## single Ru adatom at a close-packed step of Ta(110)
RPBE results
remark: the same calculation in r2SCAN+rVV10 missed its lab check on metal adatoms
adatom binding energy at the foot of the step, relative to the free atom (negative if bound): -6.842 eV

## Gd- and Nb-codoped o-HfO$_{2}$ (Pca2₁), Gd at 3.12% and Nb at 3.12% of the cation sublattice, stress-free, one quasi-random Hf30GdNbO64 cell, uniform polarization reversal with the polar and spacer layers swapping roles
PBEsol results
remark: the same calculation in r2SCAN+rVV10 missed its lab check; another path to the same state is lower; real films switch at far lower fields
intrinsic coercive field from the maximum slope of the switching path, forward: 15.1 MV/cm
E$_{c}$,int from the path's maximum slope, backward direction: 15.6 MV/cm

## reaction MoCl$_{5}$(g) + 5/3 NH$_{3}$(g) → Mo(s) + 5/6 N$_{2}$(g) + 5 HCl(g), per Mo atom deposited
RPBE//rev-vdW-DF2 results
remark: this method missed its lab check, putting depositions too far uphill
E$_{elec}$(products) − E$_{elec}$(reactants): 1.83 eV
ΔG$_{rxn}$ (200 °C, each gas at 1 bar): -0.60 eV
ΔG$_{rxn}$ (300 °C, each gas at 1 bar): -1.00 eV
ΔG$_{rxn}$ (400 °C, each gas at 1 bar): -1.40 eV

## Co (0001), bare, reaction MoCl5 → MoCl5* (between the inhibitors) at a full inhibitor layer of acetylacetone (enol) (bound by Hacac → C5H7O2* + ½ H2; 2.7 per nm²), 1.47 nm² cell, gas at 10 Pa
transition-state theory on r2SCAN+rVV10 results
remark: not checked against measurements; each molecule is taken to wait as the bound ion; from a constrained structure, not a true saddle; other bonds change too; the adsorbed precursor is ionized, so this holds only at about one per cell; the inhibitors move aside, over an unknown barrier; the product can fall back, so it assumes a further step that takes 1 s; the top may be a constrained point on the way into the layer; with estimated vibrations
log10 of the site-normalized net reaction rate in s⁻¹ at 250 °C, with competing channels neglected: -3.8
log10 of the site-normalized net reaction rate in s⁻¹ at 400 °C, with competing channels neglected: -2.7
log10 of the site-normalized net reaction rate in s⁻¹ at 550 °C, with competing channels neglected: -3.3

## CH$_{3}$O adlayer/MoSi$_{2}$(10$\bar{1}$1) (hexagonal phase, Si-terminated), 1.07 nm² cell
rev-vdW-DF2 results
remark: not checked against measurements; the surface itself rearranges
adlayer energy of formation normalized per adsorbate, 5.6 adsorbates per nm², reference gases CH$_{4}$, H$_{2}$O and H$_{2}$: -0.03 eV
adlayer energy of formation normalized per adsorbate, 6.6 adsorbates per nm², reference gases CH$_{4}$, H$_{2}$O and H$_{2}$: 0.04 eV
adlayer energy of formation normalized per adsorbate, 8.4 adsorbates per nm², reference gases CH$_{4}$, H$_{2}$O and H$_{2}$: 0.13 eV

## an O vacancy with added F near the interface of amorphous HfO2 on amorphous InGa3Zn2O8, 6.3 Å into the amorphous InGa3Zn2O8 from interface 1
r²SCAN results
remark: one site in one model; a nearby site is lower; a lower state of another sort isn't counted; a lower structure may be missing; includes a wider rearrangement of the stack; not checked against measurements
binding energy E$_{b}$ referenced to an isolated F atom, positive for a bound state, for the Fermi level at the valence band maximum of amorphous InGa$_{3}$Zn$_{2}$O$_{8}$: 4.78 eV
detachment energy of fluorine as a free atom when the Fermi level lies at midgap of amorphous InGa$_{3}$Zn$_{2}$O$_{8}$: 5.64 eV

## wurtzite GaN co-doped with Zn (16.7% of cation sites) and Si (16.7% of cation sites), (0001) film at -2% biaxial strain, one quasi-random Ga32Zn8Si8N48 cell
r2SCAN+rVV10 results
remark: not checked against measurements
a-axis length: 3.085 Å
unit-cell parameter c: 5.180 Å

## monoclinic ZrO2 [P21/c], vacancy of O next to interstitial H, charge +1, at a 3-fold site of O, C1 symmetry, local vibrational mode: the 2nd highest of 2
PBEsol at r2SCAN's lattice results
remark: the H fills the vacancy
vibrational frequency in the harmonic approximation: 1055 cm⁻¹

## GaCl3 adsorbed on β-Si3N4(0001) with 6.0 NH2 and 6.0 NH per nm², coverage 0.67 per nm², intact
HSE06-D3//r2SCAN+rVV10 results
remark: not checked against measurements; counts from the monomer, though the vapour can be largely dimers
adsorption energy (negative if bound): -2.23 eV

## amorphous In-Zn oxide (In:Zn = 1:3), O atom (bonded to 2 In and 2 Zn; 3.23 Å from the defect) at interstitial H (charge +1; as a hydroxyl; nearest metals Zn at 2.5 Å, In at 2.6 Å, Zn at 2.6 Å, Zn at 2.6 Å and Zn at 2.6 Å)
HSE06 on r2SCAN geometries results
remark: such values missed their lab check; a learned potential made the glass
¹⁷O C_Q: 2.52 MHz

## second transition state in the aqueous oxidation of the Ga-Sb bond of GaCl2(H2O)-SbH2 (a cluster model of GaSb) by H2O2, 3 further explicit waters, etchant at 1 mol/L, multistep oxidation; at this point: Ga-O forms and Ga-Sb breaks
B3LYP-D4/C-PCM results
interatomic distance r(Ga-Sb) for the bond to the departing group: 2.765 Å
magnitude of the imaginary frequency ν‡: 82 cm⁻¹
internuclear distance of the nascent Ga–O bond: 2.967 Å
angle θ between the incipient bond and the bond to the leaving group (LG): 176 degrees

## wurtzite AlN [P63mc], O on N's site next to interstitial H, charge 0, atom: Al with 1 H at 1.69 Å, 3 N at 1.89 to 1.94 Å and 1 O at 2.02 Å, 1.7 Å from the defect
HSE06 ΔSCF on r2SCAN geometries results
remark: such values missed their lab check, which had only other elements
Al 2p core-level shift relative to the perfect crystal: 0.44 eV

## nickel monosilicide [Pnma], migration of the F interstitial, on the way F takes a site of Si and pushes that atom out, in the fastest direction, along [010]
RPBE + harmonic transition-state theory on rescaled r2SCAN geometries and vibrations results
remark: not checked against measurements; most of the impurity would be trapped at vacancies, so a measured diffusivity would be lower
log10 of the diffusion coefficient in m²/s at 100 °C: -15.0
log10 of the diffusion coefficient in m²/s at 400 °C: -11.2
log10 of the diffusion coefficient in m²/s at 800 °C: -9.5
Arrhenius activation energy E$_{a}$ of diffusion at 400 °C: 0.62 eV
log10 D$_{0}$ (D$_{0}$ in m²/s, T = 400 °C): -6.6

## gas-phase EI fragmentation pathway Fe(CO)$_{2}$(NO)$_{2}$ + e⁻ → [Fe(CO)$_{2}$(NO)]⁺ + NO + 2e⁻
PBE0-D3(BJ)//ωB97X-D3(BJ) results
remark: not checked against measurements
0 K thermochemical threshold energy: 9.13 eV

## the reaction cyclo[C(CC)CHCHC(CO)CHCH]* → cyclo[C(CC)CHCHCCHCH]* + CO* on Ru(10-11)
harmonic transition-state theory on r2SCAN+rVV10//rev-vdW-DF2 results
remark: the same calculation in rev-vdW-DF2 missed its lab check on barriers
log10 of the forward rate constant in s⁻¹ at 200 °C: 4.3
log10 of the forward rate constant in s⁻¹ at 300 °C: 6.2
log10 of the forward rate constant in s⁻¹ at 400 °C: 7.5
log10 of the backward rate constant in site⁻¹ s⁻¹ at 300 °C and unit coverages: 4.4

## low quartz (silica), Mg on the Si site adjacent to F at an interstitial site, charge -2, spin 1/2, about C1 symmetry, nucleus: Si with 4 O at 1.59 to 1.62 Å, 3.25 Å from the atom with the most spin
PBEsol on HSE06 geometries results
remark: the isotropic part lacks core polarization
²⁹Si Fermi contact term: 4.01 MHz
axial component b of the ²⁹Si hyperfine tensor (A∥ = a + 2b): -0.37 MHz